Computed values

Calculations on NbO (Pm-3m) with LDA yield a formation energy of -2.4 eV atom⁻¹. In the lab, it shows a formation enthalpy of -405.8 kJ/mol (298 K).
Calculations on GaAl5As5P (Cm) with PET-OMat-S (machine-learned potential) yield a formation energy of -0.2 eV atom⁻¹.
With PBEsol, we obtain for LaRhSi3 (I4mm) (remark: doubtful: it includes the strain energy of another functional's geometry) a formation energy of -0.9 eV atom⁻¹.
With PBEsol, we obtain for Ag4CuAl5 (P-6m2) a formation energy of -0.1 eV atom⁻¹.
Calculations on an ultrathin sheet of CaCl2 (R-3m) (thickness 1 layer) with PET-OMat-S (machine-learned potential) (remark: doubtful: it includes the strain energy of another functional's geometry) yield a formation energy of -2.6 eV atom⁻¹.
With PET-OMat-S (machine-learned potential), we obtain for SiH (P-3m1) (remark: doubtful: it includes the strain energy of another functional's geometry) a formation energy of 0.0 eV atom⁻¹.
Calculations on CsRbPdCl6 (F-43m) with MACE-MPA-0 (machine-learned potential) yield a formation energy of -1.3 eV atom⁻¹.
Calculations on LaLuZr2O7 (Imma) with PBEsol yield a formation energy of -3.5 eV atom⁻¹.
Calculations on MgCd2ZnS4 (Amm2) with PBE yield a formation energy of -0.9 eV atom⁻¹.
Calculations on an ultrathin sheet of Ti2PbBiO6 (R3) (thickness 1 layer) with rVV10 yield a formation energy of -2.2 eV atom⁻¹.
With PBEsol, we obtain for Ga2Al3 (C2/m) (remark: doubtful: it includes the strain energy of another functional's geometry) a formation energy of 0.0 eV atom⁻¹.
With r2SCAN, we obtain for Cs3Bi2Br9 perovskite (remark: doubtful: it includes the strain energy of another functional's geometry) a formation energy of -1.5 eV atom⁻¹.
With r2SCAN, we obtain for a sheet of CrCo3S4Br4 (remark: doubtful: it includes the strain energy of another functional's geometry) a formation energy of -0.7 eV atom⁻¹.
With PBEsol, we obtain for Cs3Sr2PbCl9 (P-3m1) a formation energy of -2.1 eV atom⁻¹.
Calculations on an ultrathin sheet of GeSb2Se4 (R3m) (thickness 1 layer) with rev-vdW-DF2 yield a formation energy of -0.2 eV atom⁻¹.
Calculations on Tl3NSeS2 (Cm) with PET-MAD-S 1.6 (machine-learned potential) (remark: doubtful: it relaxed to a cell whose proportions differ from the given one's by over 8%) yield a formation energy of 0.0 eV atom⁻¹.